Simulation summary

Q: What does evGW0@r2SCAN give for Mg2AgInS4 (Fmm2, No. 42)?
A: The strong optical absorption onset E_onset at 10 μm⁻¹ is 4.204 eV, the reflectance (589 nm) is 14.25 %, the index of refraction at 589 nm is 2.213, the 589 nm extinction coefficient is 0.000, the index of refraction at 193 nm is 2.408 and the 193 nm extinction coefficient is 1.152.

Task: estimate the DFT (LDA) result for Sb replacing Se (next to 3 Ta) in a sheet of TaMoSe4 (substituted fraction x = 1/24) (remark: doubtful: it includes the strain energy of another functional's geometry).
Answer: substitution energy 2.18 eV